Simulation summary

1. Cd1 Mg2 O6 Zn3 (Pmmm): PBE+D3(BJ) (remark: doubtful: it includes the strain energy of another functional's geometry) energy of mixing from MgZnO2 and CdZnO2 in the Pmmm structure 34.05 meV/atom
2. MgCd2Zn3O6 (Pmmm): GGA-PBEsol (remark: doubtful: the cell and its end members may not have kept one structure) energy of mixing from MgZnO2 and CdZnO2 in the Pmmm structure 53.62 meV/atom